{"compound": "Cr2V2OF6", "space_group": "Fd-3m", "method": "r2SCAN+U", "electron density of states mass [m_e]": 1.5, "effective density of conduction states at 300 K [per cm³]": 4.6e+19, "distance to the next conduction band of its spin [eV]": 0.71, "distance to the conduction bottom of the other spin [eV]": 1.29, "hole mass [m_e]": 38, "hole density of states mass [m_e]": 19}
{"compound": "CaO2", "space_group": "Cmcm", "method": "r2SCAN", "electron density of states mass [m_e]": 1.8, "effective density of conduction states at 300 K [per cm³]": 6.1e+19, "distance to the next conduction band [eV]": 0.82, "hole mass [m_e]": 1.6, "hole density of states mass [m_e]": 3.1, "effective density of valence states at 300 K [per cm³]": 1.4e+20}
{"compound": "Bi2CuSbSe5", "space_group": "Cmc21", "method": "r2SCAN+rVV10", "electron density of states mass [m_e]": 0.32, "effective density of conduction states at 300 K [per cm³]": 4.4e+18, "distance to the next conduction band [eV]": 0.36, "hole mass [m_e]": 0.81, "hole density of states mass [m_e]": 1.4, "effective density of valence states at 300 K [per cm³]": 4.3e+19}
{"compound": "MnSO4·5H2O", "space_group": "P-1", "method": "r2SCAN+U+rVV10", "electron density of states mass [m_e]": 0.31, "effective density of conduction states at 300 K [per cm³]": 4.4e+18, "distance to the next conduction band of its spin [eV]": 1.41, "distance to the conduction bottom of the other spin [eV]": 0.23, "hole mass [m_e]": 10, "hole density of states mass [m_e]": 7.6}
{"compound": "Bi14O20(SeO4)", "space_group": "P1", "method": "r2SCAN", "electron density of states mass [m_e]": 2.4, "effective density of conduction states at 300 K [per cm³]": 9.2e+19, "distance to the next conduction band [eV]": 0.09, "hole mass [m_e]": 6.0, "hole density of states mass [m_e]": 6.2, "effective density of valence states at 300 K [per cm³]": 3.9e+20}
{"compound": "Mn3FeCr2(PO4)6", "space_group": "P1", "method": "r2SCAN+U", "electron density of states mass [m_e]": 3.0, "effective density of conduction states at 300 K [per cm³]": 1.3e+20, "distance to the next conduction band of its spin [eV]": 0.14, "hole mass [m_e]": 7.9, "hole density of states mass [m_e]": 6.6, "effective density of valence states at 300 K [per cm³]": 4.3e+20}
{"compound": "BiMgIrO6", "space_group": "P-31c", "method": "r2SCAN", "electron density of states mass [m_e]": 5.5, "effective density of conduction states at 300 K [per cm³]": 3.3e+20, "distance to the next conduction band of its spin [eV]": 0.10, "hole mass [m_e]": 5.2, "hole density of states mass [m_e]": 9.2, "effective density of valence states at 300 K [per cm³]": 7e+20}
{"compound": "Ca2MnO3", "space_group": "Immm", "method": "r2SCAN+U", "electron density of states mass [m_e]": 0.51, "effective density of conduction states at 300 K [per cm³]": 9.2e+18, "distance to the next conduction band of its spin [eV]": 0.92, "hole mass [m_e]": 6.0, "hole density of states mass [m_e]": 16, "effective density of valence states at 300 K [per cm³]": 1.7e+21}
{"compound": "C13H16BF2NO3", "space_group": "P1", "method": "r2SCAN+rVV10", "electron density of states mass [m_e]": 9.1, "effective density of conduction states at 300 K [per cm³]": 6.9e+20, "distance to the next conduction band [eV]": 0.17, "hole mass [m_e]": 9.4, "hole density of states mass [m_e]": 9.7, "effective density of valence states at 300 K [per cm³]": 7.5e+20}
{"compound": "In3Sb5O12", "space_group": "I-43m", "method": "r2SCAN", "electron density of states mass [m_e]": 1.2, "effective density of conduction states at 300 K [per cm³]": 3.3e+19, "distance to the next conduction band [eV]": 0.79, "hole mass [m_e]": 4.3, "hole density of states mass [m_e]": 10, "effective density of valence states at 300 K [per cm³]": 8.2e+20}
{"compound": "BaGdCuSeS2", "space_group": "Cmcm", "method": "r2SCAN+rVV10", "electron density of states mass [m_e]": 0.77, "effective density of conduction states at 300 K [per cm³]": 1.7e+19, "distance to the next conduction band of its spin [eV]": 0.39, "hole mass [m_e]": 0.97, "hole density of states mass [m_e]": 1.1, "effective density of valence states at 300 K [per cm³]": 3e+19}
{"compound": "Ca2HfZrO6", "space_group": "P21/c", "method": "r2SCAN", "electron density of states mass [m_e]": 0.96, "effective density of conduction states at 300 K [per cm³]": 2.4e+19, "distance to the next conduction band [eV]": 0.08, "hole mass [m_e]": 1.9, "hole density of states mass [m_e]": 2.7, "effective density of valence states at 300 K [per cm³]": 1.1e+20}
{"compound": "Rb3UF7", "space_group": "Cm", "method": "r2SCAN+U", "electron density of states mass [m_e]": 26, "effective density of conduction states at 300 K [per cm³]": 3.2e+21, "distance to the next conduction band of its spin [eV]": 0.13, "distance to the conduction bottom of the other spin [eV]": 0.86, "hole density of states mass [m_e]": 28, "effective density of valence states at 300 K [per cm³]": 3.8e+21}
{"compound": "AgIn4AlSe8", "space_group": "P-42m", "method": "r2SCAN+rVV10", "electron density of states mass [m_e]": 0.16, "effective density of conduction states at 300 K [per cm³]": 1.6e+18, "distance to the next conduction band [eV]": 1.04, "hole mass [m_e]": 1.3, "hole density of states mass [m_e]": 4.5, "effective density of valence states at 300 K [per cm³]": 2.4e+20}
{"compound": "Dy2NiMnO6", "space_group": "P21/c", "method": "r2SCAN+U", "electron density of states mass [m_e]": 2.8, "effective density of conduction states at 300 K [per cm³]": 1.2e+20, "distance to the next conduction band of its spin [eV]": 0.00, "distance to the conduction bottom of the other spin [eV]": 0.81, "hole mass [m_e]": 2.2, "hole density of states mass [m_e]": 1.9}
{"compound": "NaCoF6", "space_group": "R-3m", "method": "r2SCAN+U", "electron density of states mass [m_e]": 23, "effective density of conduction states at 300 K [per cm³]": 2.8e+21, "distance to the next conduction band of its spin [eV]": 0.00, "hole mass [m_e]": 4.1, "hole density of states mass [m_e]": 4.2, "effective density of valence states at 300 K [per cm³]": 2.2e+20}
{"compound": "K4CeBi3S8", "space_group": "R-3m", "method": "r2SCAN+rVV10", "electron density of states mass [m_e]": 0.37, "effective density of conduction states at 300 K [per cm³]": 5.5e+18, "distance to the next conduction band of its spin [eV]": 0.56, "distance to the conduction bottom of the other spin [eV]": 0.05, "hole density of states mass [m_e]": 18, "effective density of valence states at 300 K [per cm³]": 1.8e+21}
{"compound": "Ba2AgP", "space_group": "R3m", "method": "r2SCAN+rVV10", "electron density of states mass [m_e]": 0.95, "effective density of conduction states at 300 K [per cm³]": 2.3e+19, "distance to the next conduction band [eV]": 0.91, "hole mass [m_e]": 1.7, "hole density of states mass [m_e]": 6.3, "effective density of valence states at 300 K [per cm³]": 3.9e+20}
{"compound": "RbCo2PdBr8", "space_group": "P-1", "method": "r2SCAN+U+rVV10", "electron density of states mass [m_e]": 5.2, "effective density of conduction states at 300 K [per cm³]": 3e+20, "distance to the next conduction band of its spin [eV]": 1.93, "distance to the conduction bottom of the other spin [eV]": 0.23, "hole mass [m_e]": 2.0, "hole density of states mass [m_e]": 1.4}
{"compound": "C26H10F8", "space_group": "P-1", "method": "r2SCAN+rVV10", "electron density of states mass [m_e]": 4.5, "effective density of conduction states at 300 K [per cm³]": 2.4e+20, "distance to the next conduction band [eV]": 0.30, "hole mass [m_e]": 11, "hole density of states mass [m_e]": 10, "effective density of valence states at 300 K [per cm³]": 8.3e+20}
{"compound": "Hg2SnSe4", "space_group": "I-42m", "method": "r2SCAN+rVV10", "electron density of states mass [m_e]": 0.10, "effective density of conduction states at 300 K [per cm³]": 8.2e+17, "distance to the next conduction band [eV]": 1.61, "hole mass [m_e]": 0.61, "hole density of states mass [m_e]": 1.2, "effective density of valence states at 300 K [per cm³]": 3.1e+19}
{"compound": "C5H11N2O5P", "space_group": "P-1", "method": "r2SCAN+rVV10", "electron density of states mass [m_e]": 5.5, "effective density of conduction states at 300 K [per cm³]": 3.2e+20, "distance to the next conduction band [eV]": 0.14, "hole mass [m_e]": 5.1, "hole density of states mass [m_e]": 6.3, "effective density of valence states at 300 K [per cm³]": 4e+20}
{"compound": "C6H8Cl2F3N3", "space_group": "Cmcm", "method": "r2SCAN+rVV10", "electron density of states mass [m_e]": 7.8, "effective density of conduction states at 300 K [per cm³]": 5.4e+20, "distance to the next conduction band [eV]": 0.14, "hole mass [m_e]": 1.3, "hole density of states mass [m_e]": 2.7, "effective density of valence states at 300 K [per cm³]": 1.1e+20}
{"compound": "Cu6MnTaSe8", "space_group": "F-43m", "method": "r2SCAN", "electron density of states mass [m_e]": 6.2, "effective density of conduction states at 300 K [per cm³]": 3.9e+20, "distance to the next conduction band of its spin [eV]": 0.00, "hole mass [m_e]": 1.1, "hole density of states mass [m_e]": 3.0, "effective density of valence states at 300 K [per cm³]": 1.3e+20}